{"compound": "bare Cu(111)", "system": "reaction CH3S* + H2O → MeSH + OH* at a full inhibitor layer of methanethiol (bound by MeSH → CH3S* + ½ H2; 6.1 per nm²), 1.48 nm² cell, gas at 10 Pa", "method": "transition-state theory on optB88-vdW//r2SCAN+rVV10", "remark": "r2SCAN+rVV10 missed its lab check on layers' densities and losses; a higher saddle may lie on the way; a lower path may exist", "Arrhenius activation energy of the reaction from the adsorbed state (250 °C) [eV]": 0.76, "log10 of the rate constant of the reaction from the adsorbed state in s⁻¹ (250 °C)": 2.7, "log10 of the reverse rate constant in s⁻¹ (250 °C)": 12.8, "log10 of the reaction probability per collision (250 °C)": -9.7}
{"compound": "polar orthorhombic ZrO2 (No. 29) with La on 6.25% of cation sites, filling adjacent cation planes perpendicular to the b axis one after another, and compensating vacancies on 1.56% of O sites", "system": "no applied stress, Zr30La2O63 model cell, single-domain crystal, axis convention: 1 the longest axis, 3 parallel to P on the fluorite-referenced branch", "method": "GGA-PBEsol", "remark": "not checked against measurements", "piezoelectric constant d33 [pm/V]": -3.0, "piezoelectric constant d31 [pm/V]": -3.2, "piezoelectric constant d32 [pm/V]": -2.4, "piezoelectric constant d15 [pm/V]": -5.0, "piezoelectric constant d24 [pm/V]": 9.7, "piezoelectric constant d33,f of a clamped film (along c) [pm/V]": -4.88}
{"compound": "the gas-phase reaction SiF3(NEt2) → SiF3(NHEt) + C2H4", "method": "ωB97M(2)//PBE0-D3(BJ)", "remark": "not checked against measurements", "activation enthalpy at 298 K (one step) [kJ/mol]": 312.5}
{"compound": "the gas-phase ligand exchange Hf(CH3O)4 + Al(CH3)3 → Hf(CH3O)3(CH3) + Al(CH3O)(CH3)2", "method": "PBE0-D3(BJ)//ωB97X-D3(BJ)", "remark": "not checked against measurements", "reaction enthalpy at 298 K [kJ/mol]": 25.3}
{"compound": "theta-aluminum oxide", "space_group": "C2/m", "system": "H_i-Si_Al, global-minimum configuration found for each charge state", "method": "DD-r2SCAN", "remark": "not checked against measurements", "lowest principal value of the elastic dipole (positive if it expands the crystal) (charge 0) [eV]": -4.6, "middle principal value of the elastic dipole (positive if it expands the crystal) (charge 0) [eV]": 2.9, "highest principal value of the elastic dipole (positive if it expands the crystal) (charge 0) [eV]": 5.7}
{"compound": "reaction Sc(cyclo[CCHCHCHCH])CpCl* → ScCpCl* + cyclo[CCHCHCHCH]* on Al/Sc-terminated Al3Sc(111)", "method": "r2SCAN+rVV10//rev-vdW-DF2", "remark": "the same calculation in rev-vdW-DF2 missed its lab check", "activation barrier from the adsorbed reactant [eV]": 0.67}
{"compound": "amorphous InGaZnO4 generated with a cooling rate of 270 K/ps", "system": "O atom (neighbours Zn at 1.84 Å (which has 3 O), In at 2.09 Å (6 O), In at 2.11 Å (6 O); 3.0 Å from the defect) at an O vacancy (charge 0; the missing O was bonded to 1 In, 1 Ga and 2 Zn; nearest metals Ga at 1.7 Å, In at 1.8 Å, Zn at 2.5 Å, Zn at 2.6 Å and Ga at 3.4 Å)", "method": "r2SCAN meta-GGA", "remark": "not checked against measurements; a learned potential made the glass; with the core hole its sign may differ", "initial-state O 1s binding-energy shift (relative to its element's mean in the defect-free film) [eV]": -0.52, "initial-state O 1s binding-energy shift (relative to the same atom without the defect) [eV]": 0.27}
{"compound": "antiparallel bilayer HfSe2 with AbC AcB stacking", "system": "stacking read from the bottom up, capitals denote anions, perpendicular displacement field D/ε0, positive from bottom to top, ions clamped", "method": "DFT-LDA", "remark": "not checked against measurements; rough where the gap nearly closes", "calculated band gap at 2 V/nm [eV]": 0.194}